Calculated properties

rev-vdW-DF2//r2SCAN+rVV10 gives the reaction Pd* + NMe3(g) → Pd(NMe3)* at a top Pd atom (originally bonded to 4 Cl) on (110) face of alpha-PdCl2 (periodic surface cell, 1.55 nm² in area) (remark: not checked against measurements; a state may be metastable) a reaction energy of the ligand's uptake of -0.47 eV.
r2SCAN+rVV10 gives the reaction Al(CF3COO)* + F* + CF3COOH(g) → Al(CF3COO)2* + HF(g) at a top Al atom (originally bonded to 3 F and 3 O) on fluorine-passivated α-Al2O3(0001) with 10.2 fluorine atoms per nm² (on a reconstructed surface, cell area 1.37 nm²) (remark: not checked against measurements; the surface has many rebuilt forms, and lower ones may exist) a reaction energy of the ligand's uptake of -0.26 eV.
HSE06-D3(BJ)//r2SCAN+rVV10 predicts that the reaction Al(C2H5)* + F* + C2H6(g) → Al(C2H5)2* + HF(g) at a top Al atom (originally bonded to 5 F) on (11-20) face of alpha-AlF3 (periodic surface cell, 1.39 nm² in area) (remark: not checked against measurements; a state may be metastable) has a reaction energy of the ligand's uptake of 3.31 eV.
RPBE//r2SCAN+rVV10 gives the reaction Ti(Me2amd)2* + F* + H(Me2amd)(g) → Ti(Me2amd)3* + HF(g) (Me2amd = N,N'-dimethylacetamidinate) at a top Ti atom (originally bonded to 4 O and 2 F) on fluorinated anatase TiO2(101), with 10.3 F per nm² (1.16 nm² cell) (remark: not checked against measurements; a state may be metastable; crowded by its periodic images) a reaction energy of the ligand's uptake of 1.93 eV.
r2SCAN+rVV10 gives the reaction Hf* + F* + HNMe2(g) → Hf(NMe2)* + HF(g) at a top Hf atom (originally bonded to 6 F; already out on the surface, 6.3 Å from its lattice site) on fluorinated monoclinic HfO2(-111), with 18.3 F per nm² (in a rebuilt form of the surface, 1.31 nm² cell) (remark: not checked against measurements; includes a rearrangement of the surface; the surface has many rebuilt forms, and lower ones may exist; the surface is metastable, as it has a lower form) a reaction energy of the ligand's uptake of 0.74 eV.
HSE06-D3(BJ)//r2SCAN+rVV10 predicts that the reaction SnH* + F* + H2(g) → SnH2* + HF(g) at a top Sn atom (originally bonded to 6 F) on SnF4(001) (1.65 nm² cell) (remark: not checked against measurements; a state may be metastable) has a reaction energy of the ligand's uptake of 0.20 eV.
HSE06-D3(BJ)//r2SCAN+rVV10 gives the reaction Ba(C2H5)* + F* + C2H6(g) → Ba(C2H5)2* + HF(g) at a top Ba atom (originally bonded to 7 F) on (111) surface of BaF2 (periodic surface cell, 1.48 nm² in area) (remark: not checked against measurements) a reaction energy of the ligand's uptake of 3.09 eV.
RPBE//r2SCAN+rVV10 gives the reaction Sc(OCH3)2* + F* + CH3OH(g) → Sc(OCH3)3* + HF(g) at a top Sc atom (originally bonded to 6 F) on ScF3(100) at its sixfold site (1.62 nm² cell) (remark: not checked against measurements) a reaction energy of the ligand's uptake of 0.89 eV.